At the HSE level, Rb3PdH5 [P4/mbm] shows a calculated least direct gap of 3.82 eV and a calculated band gap with spin-orbit coupling of 3.78 eV.
At the HSE level, C10H13NO [P2_1] shows a calculated least direct gap of 4.92 eV and a calculated band gap with spin-orbit coupling of 4.92 eV.